| compound | method | shortest bond from adsorbate C to surface Ru [Å] | longest C-C bond length within the adsorbate [Å] |
|---|---|---|---|
| Cp adsorbed on Ru(10-11) | rev-vdW-DF2 | 2.16 | 1.49 |